DFT results

clean amorphous InGaZnO$_{4}$, surface Zn atom (bonded to 3 O, and to O of the adsorbate; 1.6 Å below the adsorbate-free surface's top heavy atom) beside reacted acetic acid (split into C2H3O2 (on In and Zn) and H (on O)), adsorption density 0.86 nm⁻²; HSE06 ΔSCF on r2SCAN+rVV10 geometries (remark: its lab check passed, but had no case like this; one small patch, and a learned potential made the glass; other products may be lower); binding energy offset of the zinc 2p3/2 photoemission peak from the substrate's own peak: 0.57 eV